Calculated properties

Al₄N₃P [P-6m2] by PBE+D3(BJ) (remark: doubtful: the gap is so narrow that the bands may be inverted) -> harmonic average of the effective mass of holes over crystal directions 0.105 m_0
ZnLa₄HgSe₈ [I-4], (001) in-plane biaxial strain of -2% by PBE -> harmonic average of the effective mass of holes over crystal directions 0.692 m_0, E_strained − E_unstrained 4.954 meV/atom, mean in-plane stress σ_∥ (positive = tensile) -1.173 GPa
beta-tridymite silicon dioxide by LAK (remark: doubtful) -> harmonic average of the effective mass of holes over crystal directions 1.540 m_0
YSc2InN4 [R3m], -3.6% biaxial strain in the (0001) plane by PBEsol -> harmonic average of the effective mass of holes over crystal directions 0.401 m_0, E_strained − E_unstrained 46.52 meV/atom, mean in-plane stress σ_∥ (positive = tensile) -17.55 GPa
lead indium tantalate [P4/mmm] by vdW-DF-cx (remark: doubtful) -> harmonic average of the effective mass of holes over crystal directions 0.668 m_0
InAlO3 [Cm], -2.25% uniaxial strain along [001], other dimensions held by r2SCAN (remark: doubtful) -> harmonic average of the effective mass of holes over crystal directions 2.908 m_0
NiBi₂SiO₆ [R3] by PBEsol (remark: doubtful) -> harmonic average of the effective mass of holes over crystal directions 2.602 m_0
thallous chloride [Cmcm], (100) in-plane biaxial strain of +1% by PBEsol -> harmonic average of the effective mass of holes over crystal directions 0.469 m_0, E_strained − E_unstrained 0.491 meV/atom, mean in-plane stress σ_∥ (positive = tensile) 0.311 GPa; vs lab value: unstrained TlCl (Pm-3m): hole mass = 0.58 m_e (along [100], polaron mass, X point, parallel to 100, cyclotron resonance)
aluminum trifluoride [R-3c], fixed RhF₃ cell by RPBE (remark: doubtful) -> harmonic average of the effective mass of holes over crystal directions 2.946 m_0
orthorhombic LaScO3 [Pnma] by PBEsol (remark: doubtful) -> harmonic average of the effective mass of holes over crystal directions 1.004 m_0
ScYO3 [R3c] by PBE (remark: doubtful) -> harmonic average of the effective mass of holes over crystal directions 3.056 m_0
SrAl2TiO6 [P4/mmm] by SCAN -> harmonic average of the effective mass of holes over crystal directions 0.655 m_0
ScAlN₂ [R-3m], at 12 GPa by PBEsol -> harmonic average of the effective mass of holes over crystal directions 0.470 m_0
Cu₂GaInO₄ [P-3m1] by vdW-DF-cx (remark: doubtful) -> harmonic average of the effective mass of holes over crystal directions 3.323 m_0
Pb₂SnTiO₆ [R3m], +0.8% uniaxial deformation along [0001] by LDA -> harmonic average of the effective mass of holes over crystal directions 0.902 m_0
Hg₃S₂Se [C2] by r²SCAN+rVV10 -> harmonic average of the effective mass of holes over crystal directions 1.101 m_0
Al₄AsSb₃ [Cm], (010) in-plane biaxial strain of +1.5% by RPBE -> harmonic average of the effective mass of holes over crystal directions 0.184 m_0
InAl₂F₉ [P4/mmm], at 1.5 GPa by mBJ -> harmonic average of the effective mass of holes over crystal directions 3.817 m_0
BaSrHf₂O₆ [Imm2] by BLYP (remark: doubtful) -> harmonic average of the effective mass of holes over crystal directions 2.148 m_0
Al3PAs2 [Cmc21] by mBJ -> harmonic average of the effective mass of holes over crystal directions 0.420 m_0
MgZn3O4 [P3m1], +2.4% biaxial strain in the (0001) plane by r2SCAN -> harmonic average of the effective mass of holes over crystal directions 0.950 m_0
orthorhombic ZnSiN2 [Pna21] by LDA (remark: doubtful) -> harmonic average of the effective mass of holes over crystal directions 1.211 m_0
TiSn₂SiO₈ [P3m1], at 4 GPa by PBEsol (remark: doubtful) -> harmonic average of the effective mass of holes over crystal directions 3.045 m_0
CrMoO₆, 2D sheet, in-plane strain: +0.5%, biaxial by PBEsol -> harmonic average of the effective mass of holes over crystal directions 1.222 m_0, E_strained − E_unstrained -0.019 meV/atom, mean in-plane 2D stress (positive = tensile) 0.400 N/m